r2SCAN + spin-orbit coupling + Boltzmann transport with a constant mean free path predicts that Sr2Nb5O9 (space group P4/mmm) (structure optimized with r2SCAN) (remark: the same calculation in r2SCAN missed its lab check; so anisotropic that a polycrystal's value can lie far from the mean) has a normal Hall coefficient at 295 K (low field along a, negative for n-type conduction) of -2.82 ×10⁻¹⁰ m³/C, a low-field ordinary Hall coefficient RH at 295 K for B ∥ c of -4.12 ×10⁻¹⁰ m³/C and a directional mean of the ordinary Hall coefficient for ωcτ ≪ 1 at 295 K (RH < 0 for electrons) of -3.25 ×10⁻¹⁰ m³/C.

HSE06 + Boltzmann transport with a constant mean free path predicts that CsTe2O6 (space group Fd-3m) (structure optimized with r2SCAN) (remark: the same calculation in r2SCAN missed its lab check; its Fermi surface is small, so slight doping could change this greatly; the mean Hall coefficient's sign depends on the scattering that is assumed) has an ordinary low-field Hall coefficient RH at 295 K (negative for electrons) of 52.8 ×10⁻¹⁰ m³/C.

r2SCAN + spin-orbit coupling + Boltzmann transport with a constant mean free path predicts that L12 HfRh3 (structure optimized with r2SCAN) (remark: the same calculation in r2SCAN missed its lab check) has an ordinary low-field Hall coefficient RH at 295 K (negative for electrons) of 1.41 ×10⁻¹⁰ m³/C.

LAK + Boltzmann transport with a constant relaxation time gives low-temperature LaIr2Si2 (structure optimized with r2SCAN) (remark: the same calculation in r2SCAN missed its lab check on Hall coefficients for a constant mean free path; so anisotropic that a polycrystal's value can lie far from the mean) a normal Hall coefficient at 295 K (low field along a, negative for n-type conduction) of 4.71 ×10⁻¹⁰ m³/C, a low-field ordinary Hall coefficient RH at 295 K for B ∥ c of 3.37 ×10⁻¹⁰ m³/C and a directional mean of the ordinary Hall coefficient for ωcτ ≪ 1 at 295 K (RH < 0 for electrons) of 4.26 ×10⁻¹⁰ m³/C.

RPBE + Boltzmann transport with electron-phonon scattering predicts that Li2AgIn (space group F-43m) (remark: the same calculation in r2SCAN missed its lab check on Hall coefficients for a constant mean free path) has an ordinary low-field Hall coefficient RH at 295 K (negative for electrons) of 1.61 ×10⁻¹⁰ m³/C and a 295 K carrier Hall mobility (phonon scattering only) of 17 cm² V⁻¹ s⁻¹.

PBEsol + Boltzmann transport with a constant relaxation time gives B2 YAu (space group Pm-3m) (structure optimized with r2SCAN) (remark: the same calculation in r2SCAN missed its lab check on Hall coefficients for a constant mean free path) an ordinary low-field Hall coefficient RH at 295 K (negative for electrons) of 0.864 ×10⁻¹⁰ m³/C.

LAK + Boltzmann transport with a constant relaxation time predicts that YIrGe2 (space group Immm) (r2SCAN structure, axes a < b < c) (remark: the same calculation in r2SCAN missed its lab check on Hall coefficients for a constant mean free path; so anisotropic that a polycrystal's value can lie far from the mean) has a normal Hall coefficient at 295 K (low field along a, negative for n-type conduction) of -20.7 ×10⁻¹⁰ m³/C, an ordinary RH at 295 K (H ∥ b, low-field limit, negative if electron-like) of 4.88 ×10⁻¹⁰ m³/C, a low-field ordinary Hall coefficient RH at 295 K for B ∥ c of 3.20 ×10⁻¹⁰ m³/C and a directional mean of the ordinary Hall coefficient for ωcτ ≪ 1 at 295 K (RH < 0 for electrons) of -4.21 ×10⁻¹⁰ m³/C.

r2SCAN + spin-orbit coupling + Boltzmann transport with a constant mean free path predicts that Ni3AuSi6 (space group R-3m) (structure optimized with r2SCAN) (remark: the same calculation in r2SCAN missed its lab check; so anisotropic that a polycrystal's value can lie far from the mean) has a normal Hall coefficient at 295 K (low field along a, negative for n-type conduction) of 2.37 ×10⁻¹⁰ m³/C, a low-field ordinary Hall coefficient RH at 295 K for B ∥ c of 2.30 ×10⁻¹⁰ m³/C and a directional mean of the ordinary Hall coefficient for ωcτ ≪ 1 at 295 K (RH < 0 for electrons) of 2.35 ×10⁻¹⁰ m³/C.

PBEsol + Boltzmann transport with a constant relaxation time gives La6Pd13Zn4 (space group Im-3m) (structure optimized with r2SCAN) (remark: the same calculation in r2SCAN missed its lab check on Hall coefficients for a constant mean free path) an ordinary low-field Hall coefficient RH at 295 K (negative for electrons) of 7.26 ×10⁻¹⁰ m³/C.

PBEsol + Boltzmann transport with a constant relaxation time predicts that BaPtSb (space group P-6m2) (structure optimized with r2SCAN) (remark: the same calculation in r2SCAN missed its lab check on Hall coefficients for a constant mean free path; without dispersion, so weakly bound layers or chains may lie too far apart; so anisotropic that a polycrystal's value can lie far from the mean) has a normal Hall coefficient at 295 K (low field along a, negative for n-type conduction) of 3.57 ×10⁻¹⁰ m³/C, a low-field ordinary Hall coefficient RH at 295 K for B ∥ c of 6.82 ×10⁻¹⁰ m³/C and a directional mean of the ordinary Hall coefficient for ωcτ ≪ 1 at 295 K (RH < 0 for electrons) of 4.65 ×10⁻¹⁰ m³/C.

r2SCAN + Boltzmann transport with a constant mean free path predicts that L10 VRh (structure optimized with r2SCAN) (remark: this method missed its lab check; the lattice has imaginary phonons at 295 K in one or more functionals) has a normal Hall coefficient at 295 K (low field along a, negative for n-type conduction) of 0.912 ×10⁻¹⁰ m³/C, a low-field ordinary Hall coefficient RH at 295 K for B ∥ c of 0.400 ×10⁻¹⁰ m³/C and a directional mean of the ordinary Hall coefficient for ωcτ ≪ 1 at 295 K (RH < 0 for electrons) of 0.741 ×10⁻¹⁰ m³/C.

HSE06 + Boltzmann transport with a constant relaxation time gives LuPtGe (space group Pnma) (crystal structure from r2SCAN, cell edges b, a, c in order of increasing length) (remark: the same calculation in r2SCAN missed its lab check on Hall coefficients for a constant mean free path; so anisotropic that a polycrystal's value can lie far from the mean) a normal Hall coefficient at 295 K (low field along a, negative for n-type conduction) of 7.22 ×10⁻¹⁰ m³/C, an ordinary RH at 295 K (H ∥ b, low-field limit, negative if electron-like) of 1.73 ×10⁻¹⁰ m³/C, a low-field ordinary Hall coefficient RH at 295 K for B ∥ c of 3.27 ×10⁻¹⁰ m³/C and a directional mean of the ordinary Hall coefficient for ωcτ ≪ 1 at 295 K (RH < 0 for electrons) of 4.08 ×10⁻¹⁰ m³/C.

r2SCAN + spin-orbit coupling + Boltzmann transport with a constant relaxation time gives niobium tin carbide MAX phase (structure optimized with r2SCAN) (remark: the same calculation in r2SCAN missed its lab check on Hall coefficients for a constant mean free path; a component's sign depends on the scattering that is assumed) a normal Hall coefficient at 295 K (low field along a, negative for n-type conduction) of -3.48 ×10⁻¹⁰ m³/C, a low-field ordinary Hall coefficient RH at 295 K for B ∥ c of -0.234 ×10⁻¹⁰ m³/C and a directional mean of the ordinary Hall coefficient for ωcτ ≪ 1 at 295 K (RH < 0 for electrons) of -2.40 ×10⁻¹⁰ m³/C.

HSE06 + Boltzmann transport with a constant mean free path gives LaPd2In (space group P6_3/mmc) (structure optimized with r2SCAN) (remark: the same calculation in r2SCAN missed its lab check) a normal Hall coefficient at 295 K (low field along a, negative for n-type conduction) of -2.70 ×10⁻¹⁰ m³/C, a low-field ordinary Hall coefficient RH at 295 K for B ∥ c of -1.57 ×10⁻¹⁰ m³/C and a directional mean of the ordinary Hall coefficient for ωcτ ≪ 1 at 295 K (RH < 0 for electrons) of -2.33 ×10⁻¹⁰ m³/C.

RPBE + Boltzmann transport with electron-phonon scattering gives nickel monoboride (space group Cmcm) (axes a < c < b) (remark: the same calculation in r2SCAN missed its lab check on Hall coefficients for a constant mean free path) a normal Hall coefficient at 295 K (low field along a, negative for n-type conduction) of 0.942 ×10⁻¹⁰ m³/C, an ordinary RH at 295 K (H ∥ b, low-field limit, negative if electron-like) of 4.06 ×10⁻¹⁰ m³/C, a low-field ordinary Hall coefficient RH at 295 K for B ∥ c of 1.46 ×10⁻¹⁰ m³/C, a directional mean of the ordinary Hall coefficient for ωcτ ≪ 1 at 295 K (RH < 0 for electrons) of 2.15 ×10⁻¹⁰ m³/C and a phonon-limited Hall mobility at 295 K from direction-averaged transport coefficients of 20 cm² V⁻¹ s⁻¹.

r2SCAN + spin-orbit coupling + Boltzmann transport with a constant relaxation time gives 1T-platinum ditelluride (structure optimized with r2SCAN) (remark: the same calculation in r2SCAN missed its lab check on Hall coefficients for a constant mean free path; without dispersion, so weakly bound layers or chains may lie too far apart) a normal Hall coefficient at 295 K (low field along a, negative for n-type conduction) of -7.18 ×10⁻¹⁰ m³/C, a low-field ordinary Hall coefficient RH at 295 K for B ∥ c of -6.07 ×10⁻¹⁰ m³/C and a directional mean of the ordinary Hall coefficient for ωcτ ≪ 1 at 295 K (RH < 0 for electrons) of -6.81 ×10⁻¹⁰ m³/C.